When C replacing Si paired with Mg replacing Si in β-trisilicon tetranitride (charge -1, C1 symmetry, local vibrational mode: the 3rd highest of 3 found about its light atoms, mostly of atoms other than the defect's C, in a phonon gap) is calculated with r2SCAN (remark: further local modes may be missing; may lie within the host's longitudinal optical band), the mode kinetic energy fraction on N at 1.32 Å from the defect's C is 0.33, the mode kinetic energy fraction on N at 1.40 Å from the defect's C is 0.21, the normalised kinetic energy distribution (KED) weight of the Si atom contributing more to the mode out of 2 nearby is 0.15, the modal KE fraction (nearby Si, lower value of 2) is 0.10, the proportion of the vibrational mode's kinetic energy localised on the carbon of the defect is 0.07 and the fractional contribution to the mode kinetic energy from a N atom in the neighbourhood of the defect is 0.02.

We ran r2SCAN on Ta replacing Hf paired with a H interstitial in ordered Hf0.5Zr0.5O2 [Pc] (polar orthorhombic phase, Hf and Zr in alternate (001) planes, charge 0, C1 symmetry, local vibrational mode: the 3rd highest of 3) and found that its proportion of the vibrational mode's kinetic energy localised on the hydrogen of the defect is 0.94 and its mode kinetic energy fraction on O at 2.21 Å from the defect's H is 0.02.

We ran r2SCAN on an Au substitutional paired with a N substitutional in elemental silicon (Si) (charge -1, Cs symmetry, local vibrational mode: the 2nd highest of 2) and found that its proportion of the vibrational mode's kinetic energy localised on the nitrogen of the defect is 0.78, its largest single-atom fractional contribution to the mode kinetic energy among the 3 Si neighbors 1.84 Å away from the N of the defect is 0.12, its 2nd largest fractional contribution to the mode kinetic energy among the 3 Si neighbours 1.84 Å away from the N of the defect is 0.05, its 3rd largest fractional contribution to the mode kinetic energy among the 3 Si neighbors 1.84 Å away from the N of the defect is 0.03 and its vibration angle of the defect's N atom from a ⟨111⟩ direction is 21 °.

We ran r2SCAN on Ge on Si's site next to interstitial H in alpha-quartz SiO2 [P3221] (charge +1, C1 symmetry, local vibrational mode: the highest of 2, mainly a stretch of O-H) and found that its proportion of the vibrational mode's kinetic energy localised on the hydrogen of the defect is 0.94, its mode kinetic energy fraction on O at 0.99 Å from the defect's H is 0.06 and its angle between the c axis and the displacement of the defect H atom is 83 °.

We ran r2SCAN on C replacing O in c-diindium trioxide (charge +2, C1 symmetry, local vibrational mode: the 2nd highest of 3, mainly a stretch of O-C) and found that its proportion of the vibrational mode's kinetic energy localised on the carbon of the defect is 0.61, its mode kinetic energy fraction on O at 1.30 Å from the defect's C is 0.38 and its vibration angle of the defect's C atom from a ⟨110⟩ direction is 19 °.

When Si replacing Hf paired with a N interstitial in monoclinic hafnium(IV) oxide [P2_1/c] (charge +3, C1 symmetry, local vibrational mode: the 3rd highest of 4) is calculated with r2SCAN (remark: may lie within the host's longitudinal optical band), the proportion of the vibrational mode's kinetic energy localised on the nitrogen of the defect is 0.36, the mode kinetic energy fraction on O at 1.38 Å from the defect's N is 0.34, the mode kinetic energy fraction on O at 1.36 Å from the defect's N is 0.06, the proportion of the vibrational mode's kinetic energy localised on the silicon of the defect is 0.05, the mode kinetic energy fraction on O at 1.44 Å from the defect's N is 0.04 and the mode kinetic energy fraction on O at 1.70 Å from the defect's Si is 0.04.

When B replacing Si paired with the C self-interstitial in 4H-carborundum [P6_3mc] (4H polytype, charge +1, Cs symmetry, local vibrational mode: the 2nd highest of 5) is calculated with r2SCAN, the proportion of the vibrational mode's kinetic energy localised on the carbon of the defect is 0.54, the proportion of the vibrational mode's kinetic energy localised on one carbon atom 1.47 Å from the defect's carbon is 0.24, the proportion of the vibrational mode's kinetic energy localised on one carbon atom 1.48 Å from the defect's carbon is 0.17 and the angle between the c axis and the displacement of the defect C atom is 34 °.

When Hf on Al's site next to interstitial N in wurtzite AlN [P63mc] (charge -2, Cs symmetry, local vibrational mode: the 2nd highest of 3, mostly of atoms other than the defect's N) is calculated with r2SCAN, the kinetic energy distribution (KED) fraction of the mode for N at 2.31 Å from the defect N (higher-share atom of 2) is 0.73, the fractional contribution to the mode kinetic energy from an Al atom in the neighbourhood of the defect is 0.12, the proportion of the vibrational mode's kinetic energy localised on the nitrogen of the defect is 0.09 and the fraction of the mode's kinetic energy on an N atom 2.31 Å from the defect N (smaller fraction of 2 such atoms) is 0.03.

We ran r2SCAN on a H interstitial paired with the N self-interstitial in gallium mononitride (GaN) (charge 0, C1 symmetry, local vibrational mode: the 7th highest of 8, in a phonon gap) and found that its mode kinetic energy fraction on N at 1.02 Å from the defect's H is 0.41, its proportion of the vibrational mode's kinetic energy localised on the nitrogen of the defect is 0.23, its mode KE fraction on one Ga (1.87 Å from defect N) is 0.09, its fractional contribution to the mode kinetic energy from a Ga atom in the neighbourhood of the defect is 0.06, its proportion of the vibrational mode's kinetic energy localised on the hydrogen of the defect is 0.04 and its mode KE fraction on one Ga (1.86 Å from defect N) is 0.03.

When N on O's site next to interstitial H in α-Al2O3 [R-3c] (charge +1, C1 symmetry, local vibrational mode: the 2nd highest of 2, a bend or wag of H across its bond to N) is calculated with r2SCAN, the proportion of the vibrational mode's kinetic energy localised on the hydrogen of the defect is 0.94 and the angle between the c axis and the displacement of the defect H atom is 48 °.

When a C interstitial in β-gallium sesquioxide [C2/m] (charge 0, at a 3-fold site of O, C1 symmetry, local vibrational mode: the 2nd highest of 2, an asymmetric Ga-C-Ga stretch) is calculated with r2SCAN, the proportion of the vibrational mode's kinetic energy localised on the carbon of the defect is 0.91, the mode KE fraction on one Ga (1.94 Å from defect C) is 0.04 and the mode KE fraction on one Ga (1.98 Å from defect C) is 0.02.

We ran r2SCAN on Si replacing Ga paired with the O self-interstitial in indium gallium zinc oxide (InGaZnO4) [P2/m] (Ga and Zn ordered in rows, charge -1, C1 symmetry, local vibrational mode: the 4th highest of 4, mainly a stretch of O-Si) and found that its mode kinetic energy fraction on O at 1.72 Å from the defect's Si is 0.52, its proportion of the vibrational mode's kinetic energy localised on the silicon of the defect is 0.17, its fractional contribution to the mode kinetic energy from an O atom in the neighbourhood of the defect is 0.09, its mode kinetic energy fraction on O at 1.89 Å from the defect's Si is 0.05, its mode kinetic energy fraction on O at 1.66 Å from the defect's Si is 0.04 and its mode kinetic energy fraction on O at 1.70 Å from the defect's Si is 0.03.

We ran r2SCAN on a H interstitial in aluminium arsenide (AlAs) (charge +1, Cs but nearly C3v symmetry, local vibrational mode: the 3rd highest of 6) (remark: less sure, as it changed much in a smaller cell; may lie within the host's longitudinal optical band) and found that its mode kinetic energy fraction on Al at 1.82 Å from the defect's H is 0.30, its fraction of the mode's kinetic energy on a nearby Al atom (largest contribution among 3 such atoms) is 0.13, its proportion of the vibrational mode's kinetic energy localised on the hydrogen of the defect is 0.12, its modal KE fraction (nearby Al, 2nd highest value of 3) is 0.06, its fractional contribution to the mode kinetic energy from an As atom in the neighbourhood of the defect is 0.03 and its normalised kinetic energy distribution (KED) weight of the Al atom contributing 3rd most to the mode out of 3 nearby is 0.03.

When a F interstitial paired with a H interstitial in germanium (Ge) (at the measured lattice, charge 0, C3v symmetry, local vibrational mode: the highest of 3, mainly a stretch of Ge-H) is calculated with r2SCAN (remark: the structure may be metastable in r2SCAN), the proportion of the vibrational mode's kinetic energy localised on the hydrogen of the defect is 0.99 and the vibration angle of the defect's H atom from a ⟨111⟩ direction is 0 °.